DFT results

| Compound | System | Method | Energy relative to the unstrained cell [meV/atom] | Uniaxial stress, positive in tension [GPa] |
|---|---|---|---|---|
| zinc blende BeS | +1% uniaxial deformation along [110] | r²SCAN | 0.735 | 1.702 |